At the PBEsol on rescaled r2SCAN geometries level, one H atom captured by the Al monovacancy in V$_2$AlC (P6$_3$/mmc, #194) (Al vacancy creation plus H insertion beside 3 V, chemical potentials set by H$_2$ gas and pure aluminum) (remark: not checked against measurements) shows a heat of solution without zero-point correction of 2.05 eV and an impurity solution energy after r2SCAN zero-point correction of 2.12 eV.
At the r2SCAN on r2SCAN+rVV10 geometries level, one NH3 molecule in amorphous hydrogenated silicon carbonitride (a-SiCN:H) containing 21 at.% hydrogen (Si$_{46}$N$_{32}$C$_{26}$H$_{28}$ model) (at the minimum-energy site of one simulation cell, centre 0.4 Å from the closest atom of the guest-free glass, closest contact N···Si = 1.86 Å) (remark: not checked against measurements; the glass is a bond-switching model; bonds of the glass change; for the intact gas, which may also react with the glass; counted from a lower form of the glass) shows an energy of solution from the gas phase (negative if energetically favourable) of -1.55 eV.
At the DD-PBE0 on r2SCAN geometries level, one excess Y atom in hydrogenated a-SiCN at 39 at.% H (q = +2 e, Fermi level in mid-gap, arithmetic mean over the global-minimum sites of the cells) (remark: not checked against measurements; the glass is a bond-switching model; charge or spin leaves the guest in some cells; the glass settled further in some cells) shows an insertion energy relative to an isolated Y atom of -2.73 eV.
At the DFT-r2SCAN level, Co on N's site in TaN (P-6m2) (rich limits set by the pure elements or spontaneous vacancies, ignoring other compounds) (remark: not checked against measurements) shows an E$_{sol}$(Co), Ta-rich, μ_Co = E$_{bulk}$(Co) of 5.85 eV and an E$_{sol}$(Co), N-rich, μ_Co = E$_{bulk}$(Co) of 8.51 eV.
At the PBEsol on r2SCAN geometries level, a single interstitial Mo atom in a-SiO$_2$ (charge 0 e, most stable site in each amorphous cell, cell-averaged) (remark: not checked against measurements; a learned potential made the glass) shows a solution energy referenced to bulk Mo of 5.43 eV and an insertion energy relative to an isolated Mo atom of -1.68 eV.
According to RPBE on r2SCAN geometries, substitutional silver on the carbon site in WC (P-6m2, #187) (element-rich limits at μ$_i$ = μ$_i$(pure element) or where a vacancy formation energy reaches zero, other compounds neglected) (remark: not checked against measurements) has an E$_{sol}$(Ag), W-rich, μ_Ag = E$_{bulk}$(Ag) of 9.58 eV and an E$_{sol}$(Ag), C-rich, μ_Ag = E$_{bulk}$(Ag) of 9.99 eV.
At the r2SCAN+rVV10 on rescaled r2SCAN geometries level, interstitial phosphorus in NiAl (Pm-3m, #221) (lowest-energy site, P referenced to gas-phase P2) (remark: not checked against measurements) shows a heat of solution without zero-point correction of 3.21 eV and an impurity solution energy after r2SCAN zero-point correction of 3.25 eV.
At the RPBE on rescaled r2SCAN geometries level, interstitial C in CoSi (P213) (most stable site, C taken from CH4 with release of H2) (remark: not checked against measurements) shows a heat of solution without zero-point correction of 5.45 eV and an impurity solution energy after r2SCAN zero-point correction of 4.93 eV.
According to r2SCAN+rVV10 on r2SCAN geometries, a single interstitial Cu atom in a-Na$_2$Si$_2$O$_5$ (q = +1 e, Fermi level in mid-gap, arithmetic mean over the global-minimum sites of the cells) (remark: not checked against measurements; a learned potential made the glass) has a solution energy referenced to bulk Cu of 0.88 eV and an insertion energy relative to an isolated Cu atom of -3.26 eV.
At the PBEsol on r2SCAN geometries level, Mo on Ni's site in NiSi (Pnma) (rich limits set by the pure elements or spontaneous vacancies, ignoring other compounds) (remark: not checked against measurements) shows an E$_{sol}$(Mo), Ni-rich, μ_Mo = E$_{bulk}$(Mo) of 1.62 eV and an E$_{sol}$(Mo), Si-rich, μ_Mo = E$_{bulk}$(Mo) of 0.44 eV.
According to RPBE on r2SCAN geometries, a single interstitial Au atom in a-W$_2$C (initially placed in the largest voids and relaxed, averaged over sites) (remark: not checked against measurements; a learned potential made the glass; the glass settled further at some sites) has a solution energy referenced to bulk Au of 2.16 eV.
At the DFT-r2SCAN level, substitutional tungsten on the titanium site in Ti$_2$N (P4$_2$/mnm, #136) (remark: not checked against measurements) shows a heat of solution of tungsten (references: bulk W and bulk Ti) of 1.62 eV.
At the DFT-r2SCAN level, interstitial F in Pd2Si (P-62m) (most stable site, F next to 1 Si, F taken from HF with release of H2) (remark: not checked against measurements) shows a heat of solution without zero-point correction of 1.51 eV and a ZPE-corrected solution energy of 1.45 eV.
At the DD-PBE0 on r2SCAN geometries level, an extra Ru atom in amorphous La2O3 (charge +3, Fermi level at mid-gap, mean over cells' lowest sites) (remark: not checked against measurements; a learned potential made the glass; the glass settled further in some cells) shows an insertion energy relative to an isolated Ru atom of -4.93 eV.
At the r2SCAN+rVV10 on rescaled r2SCAN geometries level, one C atom captured by the Si monovacancy in Ni$_3$Si (Pm-3m, #221) (C coordinated by 4 Ni, vacancy formation energy included, referenced to diamond and elemental Si) (remark: not checked against measurements) shows a heat of solution without zero-point correction of 4.51 eV.
At the PBE0-D3(BJ) on r2SCAN+rVV10 geometries level, one NH3 molecule in a-SiOC (9 at.% C, H-free, Si$_{42}$C$_{10}$O$_{64}$ supercell) (at the minimum-energy site of one simulation cell, centre 2.31 Å from the closest atom of the guest-free glass, closest contact N···Si = 2.00 Å) (remark: not checked against measurements; the glass is a bond-switching model; for the intact gas, which may also react with the glass) shows an energy of solution from the gas phase (negative if energetically favourable) of -1.06 eV.
At the r2SCAN+rVV10 on rescaled r2SCAN geometries level, Br bound to a monovacancy in Rh (Fm-3m, #225) (relative to the vacancy-free host, Br adjacent to 12 Rh, HBr as Br source and H$_2$ as by-product) (remark: not checked against measurements) shows a heat of solution without zero-point correction of 3.30 eV and an impurity solution energy after r2SCAN zero-point correction of 3.29 eV.
At the rev-vdW-DF2 on r2SCAN+rVV10 geometries level, one Kr atom in amorphous SiO2 of ordinary density, built by bond switching (at one cell's lowest site, centred 3.6 Å from the nearest atom of the undisturbed glass, closest contact Kr to O 3.61 Å) (remark: not checked against measurements; the glass is a bond-switching model) shows an energy of solution from the gas phase (negative if energetically favourable) of -0.30 eV.
At the DFT-r2SCAN level, molybdenum interstitial in amorphous SiBCN with 8% hydrogen (charge 0 e, most stable site in each amorphous cell, cell-averaged) (remark: not checked against measurements; the glass is a bond-switching model; the guest binds to a flaw of the glass in some cells; the glass settled further in some cells) shows a solution energy referenced to bulk Mo of 0.45 eV and an insertion energy relative to an isolated Mo atom of -5.16 eV.
At the r2SCAN+rVV10 on rescaled r2SCAN geometries level, interstitial oxygen in CuAl$_2$ (I4/mcm, #140) (most favorable position, O 4-fold coordinated by Al, with respect to O in gaseous O$_2$) (remark: not checked against measurements) shows a heat of solution without zero-point correction of -4.12 eV and an impurity solution energy after r2SCAN zero-point correction of -4.09 eV.
At the DFT-r2SCAN level, a single interstitial In atom in a-Al$_3$O$_3$N (q = +2 e, Fermi level in mid-gap, arithmetic mean over the global-minimum sites of the cells) (remark: not checked against measurements; a learned potential made the glass) shows a solution energy referenced to bulk In of 2.26 eV and an insertion energy relative to an isolated In atom of -0.14 eV.
At the DFT-r2SCAN level, S bound to a monovacancy in Pd (Fm-3m, #225) (S coordinated by 8 Pd, vacancy formation energy included, S referenced to gas-phase S$_2$) (remark: not checked against measurements; run without spin, though r2SCAN would give the crystal moments) shows a heat of solution without zero-point correction of -0.58 eV and a ZPE-corrected solution energy of -0.57 eV.
According to HSE06 on r2SCAN geometries, an extra Cd atom in fluorosilicate glass (SiOF) with 7% F (q = +2 e, Fermi level in mid-gap, arithmetic mean over the global-minimum sites of the cells) (remark: not checked against measurements; the glass is a bond-switching model) has an insertion energy relative to an isolated Cd atom of 1.81 eV.
According to PBEsol on rescaled r2SCAN geometries, C bound to a monovacancy in Ir (Fm-3m, #225) (C with 5 neighboring Ir, incl. vacancy formation, μ_C from diamond) (remark: not checked against measurements) has a heat of solution without zero-point correction of 3.41 eV.